{"compound": "C₈H₁₃NO₃", "space_group": "P-1, no. 2", "method": "r²SCAN+rVV10", "average Bader charge of C [e]": 0.36, "average Bader charge of H [e]": 0.08, "average Bader charge of O [e]": -1.09, "average Bader charge of N [e]": -0.71}
{"compound": "Fe₃Co₄Ge", "space_group": "P4/mmm, no. 123", "method": "r2SCAN", "average Bader charge of Fe [e]": 0.34, "average Bader charge of Co [e]": -0.21, "average Bader charge of Ge [e]": -0.17}
{"compound": "SrPoO3", "space_group": "P21/c", "method": "r2SCAN", "average Bader charge of Sr [e]": 1.64, "average Bader charge of Po [e]": 2.21, "average Bader charge of O [e]": -1.28}
{"compound": "InSn₂", "space_group": "C2/m, no. 12", "method": "r2SCAN", "average Bader charge of In [e]": 0.07, "average Bader charge of Sn [e]": -0.04}
{"compound": "NbRu2Au", "space_group": "P4/mmm", "method": "r2SCAN", "average Bader charge of Nb [e]": 1.43, "average Bader charge of Ru [e]": -0.29, "average Bader charge of Au [e]": -0.86}
{"compound": "PaNF", "space_group": "R-3m, no. 166", "method": "r2SCAN", "average Bader charge of Pa [e]": 2.51, "average Bader charge of N [e]": -1.68, "average Bader charge of F [e]": -0.82}
{"compound": "Ag₂AuZn₂", "space_group": "Immm, no. 71", "method": "r2SCAN", "average Bader charge of Ag [e]": -0.05, "average Bader charge of Au [e]": -0.61, "average Bader charge of Zn [e]": 0.35}
{"compound": "RaSrMgSb₂", "space_group": "Cmc2₁, no. 36", "method": "r²SCAN+rVV10", "average Bader charge of Ra [e]": 1.36, "average Bader charge of Sr [e]": 1.37, "average Bader charge of Mg [e]": 1.50, "average Bader charge of Sb [e]": -2.11}
{"compound": "MgFeAl₄", "space_group": "Pmma, no. 51", "method": "r2SCAN", "average Bader charge of Mg [e]": 1.54, "average Bader charge of Fe [e]": -4.18, "average Bader charge of Al [e]": 0.66}
{"compound": "Sr₃V₂O₈", "space_group": "R-3m, no. 166", "method": "r2SCAN", "average Bader charge of Sr [e]": 1.66, "average Bader charge of V [e]": 2.23, "average Bader charge of O [e]": -1.18}
{"compound": "PdCuAu₂", "space_group": "P4/mmm, no. 123", "method": "r2SCAN", "average Bader charge of Pd [e]": 0.05, "average Bader charge of Cu [e]": 0.40, "average Bader charge of Au [e]": -0.23}
{"compound": "C14H20ClIrN2S", "space_group": "P-1", "method": "r²SCAN+rVV10", "average Bader charge of N [e]": -1.31, "average Bader charge of H [e]": 0.05, "average Bader charge of Ir [e]": 0.54, "average Bader charge of C [e]": 0.12, "average Bader charge of S [e]": -0.07, "average Bader charge of Cl [e]": -0.61}